Within r2SCAN-D4/SMD//B3LYP-D4 with 12 explicit outer waters, the aqueous equilibrium [AsO2(OH)2]⁻ + C6H6O2 ⇌ [As(C6H4O2)(OH)4]⁻ (ligand, in any protonation state: catecholate) (remark: not checked against measurements, and ωB97M-V/SMD's mean absolute error on binding constants is 1.8 log units) is found to have a decimal logarithm of the equilibrium constant K at 25 °C of -3.1. An O atom (bonded to 1 Ga and 2 Zn at 1.83 to 1.92 Å) in amorphous InGaZnO4 of low density (4.75 g/cm³) (defect-free, quenched sample 2) was studied in HSE06 on r2SCAN geometries (remark: such values missed their lab check; a learned potential made the glass), where its electric quadrupole coupling constant C_Q of the O-17 nucleus equals 5.10 MHz.